ZnAlPSe (space group R3m)
functional: HSE06 hybrid DFT
theoretical band gap: 2.93 eV

IrBiTe (space group P213)
functional: DD-PBE0+SOC
theoretical band gap: 0.52 eV

CdHg$_2$Se$_3$ (space group Cmc2$_1$)
functional: Stillinger-Weber (force field)
shear modulus (Hill average): 22.48 GPa
Young's modulus (Hill average): 58.98 GPa
highest zone-centre vibration of the computed cell: 240.4 cm⁻¹
Poisson's ratio (Hill average): 0.312
longitudinal speed of sound in a polycrystal: 3.329 km/s
transverse speed of sound in a polycrystal: 1.740 km/s

In$_2$GaAs$_2$Sb (space group P3m1), [0001] axis strained by +1.6%, remaining dimensions unchanged
functional: r2SCAN meta-GGA
density of states within about 0.2 eV of the Fermi level: 0.049 states/eV per atom
energy relative to the unstrained cell: 2.488 meV/atom
uniaxial stress, positive in tension: 1.714 GPa

Pt$_3$Rh (space group Pm-3m), at 4 GPa
functional: vdW-DF-C09
remark: without LO-TO splitting
highest zone-center phonon frequency: 223 cm⁻¹

Cu$_2$SiS$_2$Se (space group Imm2)
functional: PET-MAD-S 1.6 (machine-learned potential)
formation energy: -0.51 eV per atom

Cu4TiTe4 (space group I-42m), +1.5% uniaxial strain along [110]
functional: r2SCAN meta-GGA
remark: without LO-TO splitting
highest zone-center phonon frequency: 280 cm⁻¹

MgZn3S4 (space group P-43m)
functional: r2SCAN meta-GGA
lattice constant a: 5.458 Å
density: 3.561 g/cm³
mean distance to the nearest neighbour: 2.354 Å

Cu2CdSiSSe3 (space group Cm), -0.8% uniaxial strain along [100]
functional: r2SCAN+rVV10
theoretical smallest direct gap: 0.952 eV

SrZrPb$_2$O$_7$ (space group C2)
functional: optB88-vdW
hole mass (harmonic mean over directions): 2.048 m_e

NiIn$_2$ (space group I4/mcm)
functional: HSE06 hybrid DFT
bulk modulus: 83 GPa

Ba$_2$CuNiO$_4$ (space group C2/m), (001) plane strained biaxially by -3%, remaining dimensions unchanged
functional: SCAN0
theoretical band gap: 3.99 eV